Simulation summary

When a Zn atom (bonded to 5 O at 1.92 to 2.26 Å) in amorphous InGaZnO4 of low density (5.24 g/cm³) (defect-free, quenched sample 2) is calculated with r²SCAN with semicore states (remark: such values missed their lab check; a learned potential made the glass), the zinc-67 quadrupolar coupling C_Q is -12.9 MHz.